{"compound": "ZnCoBa2O2S2", "space_group": "P3m1, No. 156", "method": "WC", "remark": "doubtful", "electron effective mass [m₀]": 1.29}
{"compound": "HfK2PoO6", "space_group": "Fm-3m, No. 225", "method": "PBEsol", "electron effective mass [m₀]": 0.34}
{"compound": "Sn2BiScPb2O9", "space_group": "Cmmm, No. 65", "method": "OFR2", "electron effective mass [m₀]": 0.42}
{"compound": "CaAs4", "space_group": "P21/c, No. 14", "method": "PBEsol", "electron effective mass [m₀]": 0.47}
{"compound": "K2Cs4SbP", "space_group": "P-6m2, No. 187", "method": "SCAN", "electron effective mass [m₀]": 0.20}
{"compound": "AlSc4AgSe8", "space_group": "P-42m, No. 111", "system": "+2.4% [100] uniaxial strain, lateral dimensions fixed", "method": "LDA", "remark": "doubtful", "electron effective mass [m₀]": 1.73}
{"compound": "C4H6N2S2Sn", "space_group": "Pmmn, No. 59", "system": "under 3 GPa", "method": "r²SCAN+D3(BJ)", "electron effective mass [m₀]": 0.87}
{"compound": "Zn2BaSi2O7", "space_group": "Cmcm, No. 63", "system": "under +4.5% shear between [100] and [001]", "method": "mTASK", "electron effective mass [m₀]": 0.47}
{"compound": "C6H12Se2", "space_group": "P-1, No. 2", "system": "under 1.5 GPa", "method": "r²SCAN+D3(BJ)", "electron effective mass [m₀]": 2.23}
{"compound": "half-Heusler ZrPdPb", "space_group": "F-43m", "method": "GLLB-SC", "electron effective mass [m₀]": 0.41}
{"compound": "WTiAg2O6", "space_group": "R3, No. 146", "method": "PBEsol", "electron effective mass [m₀]": 1.77}
{"compound": "C4Cl3CoO4Si", "space_group": "R3", "method": "r²SCAN+rVV10", "electron effective mass [m₀]": 6.61}